Calculations on interstitial O in HfB2 (space group P6/mmm) (most stable site, O next to 1 B) with r2SCAN yield a ħω_min of the three O normal modes (frozen host) of 88 meV, a second-lowest of the three local vibrational mode energies of O (host atoms fixed) of 88 meV and a highest O vibrational frequency ħω in the rigid-lattice approximation of 92 meV.
With r2SCAN, we obtain for O_{i} diffusion in hexagonal tantalum diboride (space group P6/mmm) (highest TS for 2D diffusion in the (001) plane, O coordination: 2 B) (remark: the real crystal is probably full of vacancies, unlike this ideal one) an energy ħω of the lower of the two O modes transverse to the diffusion path (frozen lattice) of 82 meV and an energy ħω of the higher of the two O modes transverse to the diffusion path (frozen lattice) of 100 meV.